Calculations on Ga2Si2O7 (#14) with hybrid DFT (HSE06) yield a calculated electronic band gap of 5.81 eV.
Calculations on Ca2MgAs2 (#36) with hybrid DFT (HSE06) yield a calculated electronic band gap of 1.94 eV.
With hybrid DFT (HSE06), we obtain for HfSn2O4 (#135) a calculated electronic band gap of 2.67 eV.
With hybrid DFT (HSE06), we obtain for Gd2Mn2O7 (#227) a calculated electronic band gap of 2.48 eV.
Calculations on Rh2Ir (#63) with DFT (r2SCAN) yield a calculated electronic band gap of 0.00 eV.
Calculations on terbium orthoborate (TbBO3) (#15) with DFT (r2SCAN) (remark: 4f levels left out) yield a calculated electronic band gap of 5.97 eV.
Calculations on Zr3S4 (#221) with DFT (r2SCAN) yield a calculated electronic band gap of 0.00 eV.
With hybrid DFT (HSE06), we obtain for full-Heusler Fe2TiGe (#225) a calculated electronic band gap of 1.77 eV.
Calculations on AuBTe2 (#122) with HSE06+D3 yield a calculated electronic band gap of 1.55 eV.
With DFT (r2SCAN), we obtain for tungsten phosphide (WP) (#105) a calculated electronic band gap of 0.00 eV. In the lab, WP (B31, Pnma) shows a band gap of 0 eV (a metal, no gap).
With DD-RSH-CAM with spin-orbit coupling, we obtain for Ac2Ge2O7 (#14) a calculated electronic band gap of 7.31 eV.
With hybrid DFT (HSE06), we obtain for YTaRu3OsSn2 (Pmm2) a calculated electronic band gap of 0.43 eV.
With G0W0 with spin-orbit coupling, we obtain for YAgS2 (#164) a calculated electronic band gap of 2.52 eV.
Calculations on ordered Ge3Sb1.5As0.5 (#6) with r²SCAN+rVV10 yield a calculated electronic band gap of 0.50 eV.
Calculations on MgGa2SiN4 (#121) with DFT (r2SCAN) yield a calculated electronic band gap of 3.32 eV.
With G0W0 with spin-orbit coupling, we obtain for CaHf(BO3)2 (#148) a calculated electronic band gap of 8.26 eV.
Calculations on Ta2Fe2SnTe (#115) with hybrid DFT (HSE06) yield a calculated electronic band gap of 1.42 eV.
Calculations on rhombohedral barium bismuthate (#148) with hybrid DFT (HSE06) yield a calculated electronic band gap of 0.76 eV.
Calculations on Cs4ZnBeSn2Te8 (#9) with hybrid DFT (HSE06) yield a calculated electronic band gap of 1.16 eV.
With DFT (r2SCAN), we obtain for CaBi2O6 (#162) a calculated electronic band gap of 1.61 eV.
With DFT (r2SCAN), we obtain for LiAuGe2Cl6 (P1) a calculated electronic band gap of 3.53 eV.
Calculations on SrThN2 (R-3m) with r²SCANh yield a calculated electronic band gap of 1.84 eV.
Calculations on Rb3MgTiBr9 (#182) with DD-r²SCANH with spin-orbit coupling yield a calculated electronic band gap of 4.00 eV.
Calculations on CdZnSiTe4 (#82) with r²SCANh yield a calculated electronic band gap of 1.81 eV.
Calculations on Ca2Ir2Ge (#71) with DFT (r2SCAN) yield a calculated electronic band gap of 0.00 eV.
With DD-r²SCANH with spin-orbit coupling, we obtain for RbBaSnNbO6 (#186) a calculated electronic band gap of 5.39 eV.
With r²SCAN+U, we obtain for Ca4CrV3O12 (#2) a calculated electronic band gap of 0.52 eV.
Calculations on Cu2AlO2 (#164) with DFT (r2SCAN) yield a calculated electronic band gap of 0.00 eV.
With DFT (r2SCAN), we obtain for Y9HgTaMo5O32 (P2) a calculated electronic band gap of 1.61 eV.
Calculations on CaLaTi2O5N (#7) with DFT (r2SCAN) yield a calculated electronic band gap of 2.09 eV.
Calculations on lithium cyanamide (Li2CN2) (#148) with DFT (r2SCAN) yield a calculated electronic band gap of 3.85 eV.
With DFT (r2SCAN), we obtain for ErWB4 (#55) (remark: 4f levels left out) a calculated electronic band gap of 0.28 eV.